Computed values

Crystal, Space group, Case, Theory, Atomic volume [A^3/atom]
AsPTa2, No. 44, (001) in-plane biaxial strain of -0.5%, PET-OMat-S (machine-learned potential), 16.7